First-principles data

Crystal, Space group, Case, Method, Result
Hg3BeSeTe3, Pmm2, -, GW (G0W0@r2SCAN), theoretical energy gap 0.51 eV
hexagonal Ti2Zn, No. 194, lattice parameters set to Ti2Al values, DFT-LDA, magnetization M 0.00 μB/atom
trigonal RaMgPH, No. 156, "ε_biax = +1% in the (0001) plane, all other strains zero", r2SCAN meta-GGA, static ε_r 14.7
PbCd2S3, Imm2, -, r2SCAN meta-GGA, heat of formation -0.68 eV/atom